Crystal & Symmetry & Case & Theory & Remark & Result \\
\hline
Zn$_4$HfSnO$_8$ (zinc hafnium tin oxide) & #10 & $\mathrm{O_{i}}$[0] center, 28-atom cell, from the pure elements & HSE06 & doubtful: it includes the strain energy of another functional's geometry & formation enthalpy 1.60 eV \\
MgPtPd2 & P4/mmm & Au substituting for Pd, 1 in 16 & HLE17 & - & density of states within about 0.4 eV of the Fermi energy 0.627 states/eV per atom \\
AuNiSb & F-43m & (110) surface, 6.4 Å film & HSE06 & doubtful: it includes the strain energy of another functional's geometry & surface formation energy 0.91 J m-2 \\
Ba$_2$PbF$_6$ (barium lead fluoride) & #71 & - & N12 & doubtful: it includes the strain energy of another functional's geometry & E$_f$ -3.46 eV/atom \\
Se1 Sn1 Te1 & #12 & (110) slab, 15.1 Å film & TM & - & calculated bandgap 0.00 eV \\
As2 Ga2 In1 P1 & #8 & $\mathrm{Te_{As}}$ center (next to 3 Ga and 1 In), 1 in 12 & SOGGA & doubtful: it includes the strain energy of another functional's geometry & energy of substitution 0.83 eV \\
Sr$_2$NiCu intermetallic & #160 & (11-20) slab, 6.2 Å film & PBEsol & - & workfunction 3.02 eV \\
C1 Ge2 & #119 & (100) slab, 5.2 Å film & r²SCAN & - & workfunction 5.18 eV \\
Fe2PdNi6 & - & (001) film, about 7 Å thick (on the ordered crystal's own axes) & r²SCAN & - & density of states within about 0.2 eV of the Fermi energy 1.021 states/eV per atom; spin polarization near E$_F$ -73.62 %; highest spin moment of any atom 3.122 μB \\
RuRh$_3$ intermetallic & #194 & (0001) slab, 4.3 Å film & PBEsol & doubtful & density of states within about 0.2 eV of the Fermi energy 1.921 states/eV per atom \\
Na2 Nb2 Se3 Te1 & #8 & - & r²SCAN & doubtful & directionally averaged hole effective mass (harmonic mean) 0.737 m₀ \\
Ru2Rh3CoAl6 & Fmmm & Ge substituting for Al (next to 4 Rh and 4 Ru), 1 in 12 & r²SCAN & doubtful: the average over energy may be far from the value at the Fermi level itself, and can even change the other way & density of states within about 0.4 eV of the Fermi energy 0.233 states/eV per atom \\
Rb4Al5In & Imm2 & - & PBEsol & - & cell volume per atom 32.3 A^3/atom \\
CrFeSi (chromium iron silicide) & #216 & (110) slab, 13.1 Å film & TM & - & workfunction 4.70 eV \\
Bi1 Ca1 Mg2 P1 & #156 & (11-20) slab, 6.7 Å film & HSE06 & - & electron affinity χ 3.47 eV \\
MnFeCo$_3$Ni$_3$ intermetallic & #47 & $\mathrm{Mg_{Mn}}$ center, 1 in 4 & MACE-MPA-0 (machine-learned potential) & - & energy of substitution 0.45 eV \\
B2 Ba1 Ga2 O7 & #63 & $\mathrm{V_{B}}$[0] center, 24-atom cell & r²SCAN & - & total spin moment per cell 3 μB; highest spin moment of any atom 0.971 μB \\
As5 Ga2 In4 P1 & #25 & - & r²SCAN & - & a-axis length 4.177 Å; lattice parameter b 4.189 Å; c lattice constant 17.86 Å \\
Cr7 Mo4 Ta2 V2 W1 & #121 & - & PBEsol & - & cell volume per atom 13.6 A^3/atom \\
TiMo2Al8 & Cm & Fe substituting for Mo (next to 12 Al), 1 in 10 & r2SCAN+rVV10 & doubtful: it includes the strain energy of another functional's geometry & energy of substitution 1.06 eV \\
Sr$_8$Cu$_7$Pd intermetallic & #187 & far pair & r2SCAN+SOC & doubtful: it includes the strain energy of another functional's geometry & energy change ΔE on forming the pair from isolated defects 0.089 eV \\
Ge1 S4 Se1 Sn4 & #8 & $\mathrm{Sb_{Sn}}$ center (site 1 of 4), 1 in 12 & LDA & doubtful: it includes the strain energy of another functional's geometry & energy of substitution 0.97 eV \\
Ni3Si4 & C2/m & (001) surface, 9.0 Å film & r2SCAN+rVV10 & - & calculated bandgap 0.00 eV \\
Cd5 S3 Se3 Zn1 & #156 & $\mathrm{V_{Cd}}$[0] center (site 1 of 5), 36-atom cell & PBEsol & doubtful & total spin moment per cell 0.419 μB; highest spin moment of any atom 0.050 μB \\